DFT results

When a 5-layer stack of WS2 in AbA BcB CbC AcA CbC stacking (sites lettered from the bottom, anions in capitals) is calculated with optB86b-vdW (remark: not checked against measurements), the vertical distance between the adjacent surface atomic planes of layers 1 and 2, counted from the bottom is 3.067 angstrom, the vertical distance between the adjacent surface atomic planes of layers 2 and 3, counted from the bottom is 3.074 angstrom, the vertical distance between the adjacent surface atomic planes of layers 3 and 4, counted from the bottom is 3.066 angstrom and the vertical distance between the adjacent surface atomic planes of layers 4 and 5, counted from the bottom is 3.068 angstrom. We ran optB86b-vdW on a 5-layer stack of BN in Ab Bc Ab Ba Ab stacking (sites lettered from the bottom, anions in capitals) (remark: not checked against measurements) and found that its vertical distance between the adjacent surface atomic planes of layers 1 and 2, counted from the bottom is 3.258 angstrom, its vertical distance between the adjacent surface atomic planes of layers 2 and 3, counted from the bottom is 3.246 angstrom, its vertical distance between the adjacent surface atomic planes of layers 3 and 4, counted from the bottom is 3.259 angstrom and its vertical distance between the adjacent surface atomic planes of layers 4 and 5, counted from the bottom is 3.270 angstrom. We ran LDA on a 6-monolayer-thick WSe2 film stacked AbA/BcB/AbA/BcB/AbA/BcB from bottom to top (sites labeled bottom to top, uppercase for anions and lowercase for cations) (remark: not checked against measurements) and found that its vertical distance between the adjacent surface atomic planes of layers 1 and 2, counted from the bottom is 3.076 angstrom, its vertical distance between the adjacent surface atomic planes of layers 2 and 3, counted from the bottom is 3.087 angstrom, its vertical distance between the adjacent surface atomic planes of layers 3 and 4, counted from the bottom is 3.089 angstrom, its vertical distance between the adjacent surface atomic planes of layers 4 and 5, counted from the bottom is 3.087 angstrom and its vertical distance between the adjacent surface atomic planes of layers 5 and 6, counted from the bottom is 3.079 angstrom.